Within DFT-PBEsol, interfacial Ni in the Ir(111)/Ta-TaN(0001) coincidence interface (Ta-terminated TaN, WC structure type) (one solute atom per 1.02 nm², with TaN strained 2.7% and 2.7% to fit a 16:13 surface-cell match at 13.9° rotation) (remark: not checked against measurements; an idealized interface, with no sites tried inside the TaN) is found to have a segregation energy at the most stable site, relative to a substitutional site in bulk Ir (negative = favorable segregation) of -0.38 eV.
Ti solute at the Ir(111)∥BLG coincidence-lattice interface (one solute atom per 0.83 nm², matched at 13:16 surface cells, rotated by 13.9°, graphene strained by -0.5% and -0.5%) was studied in r2SCAN+rVV10 (remark: not checked against measurements; an idealized interface, with no sites tried inside the graphene), where its segregation energy at the most stable site, relative to a substitutional site in bulk Ir (negative = favorable segregation) equals -0.55 eV.
Ti segregated to the coincidence interface between Ir(111) and N-terminated wurtzite AlN(000-1) (one solute atom per 0.77 nm², with AlN strained 1% and 1% to fit a 4:3 surface-cell match at 30° rotation) was studied in DFT-r2SCAN (remark: not checked against measurements; an idealized interface, with no sites tried inside the AlN), where its segregation energy at the most stable site, relative to a substitutional site in bulk Ir (negative = favorable segregation) equals -0.40 eV.
Within RPBE, Mn at the Ir(111)/TiN(001) coincidence interface (one solute atom per 1.02 nm², with TiN strained 3.6% and 0.3% to fit a 16:11 surface-cell match at 4.3° rotation) (remark: not checked against measurements; an idealized interface, with no sites tried inside the TiN) is found to have a segregation energy at the most stable site, relative to a substitutional site in bulk Ir (negative = favorable segregation) of -0.08 eV.
Within DFT-r2SCAN, Pt at the Σ11 (113)[1-10] symmetric tilt grain boundary in fcc Ir (substituting on the most open Ir site, one solute atom per 0.86 nm²) (remark: this method missed its lab check) is found to have an E_seg relative to a substitutional site in bulk Ir (negative if bound) of -0.18 eV.
Ir(111)/Ru(0001) (coherent interface, interfacial solute: Ti) (solute replaces Ir, solute–interface distance 1.1 Å, concentration 1 atom per 0.77 nm², surface meshes matched 1:1, azimuthal rotation 0°, epitaxial strains in Ru of 0.5% and 0.5%) was studied in DFT-r2SCAN (remark: not checked against measurements; an idealized interface, with no sites tried inside the Ru), where its E_seg relative to a substitutional site in bulk Ir (negative if bound) equals 0.67 eV.
Cr at the Ir(111)/α-quartz SiO2(0001) coincidence interface with O-terminated SiO2 (one solute atom per 0.83 nm², with SiO2 strained -0.4% and -0.4% to fit a 13:4 surface-cell match at 13.9° rotation) was studied in DFT-r2SCAN (remark: not checked against measurements; an idealized interface, with no sites tried inside the SiO2; the partner has distorted), where its segregation energy at the most stable site, relative to a substitutional site in bulk Ir (negative = favorable segregation) equals -1.91 eV.
Ni at the Ir(111)/α-Al2O3(0001) coincidence interface with Al-terminated α-Al2O3 (solute at the most compressed of the Ir sites, 0.77 nm² of interface per solute, matching 3:1 surface unit cells, rotated 30°, Al2O3 at -1.1% and -1.1% strain) was studied in DFT-r2SCAN (remark: not checked against measurements; an idealized interface, with no sites tried inside the Al2O3; the cell's two interfaces act on each other across the thin layer), where its E_seg relative to a substitutional site in bulk Ir (negative if bound) equals -0.32 eV.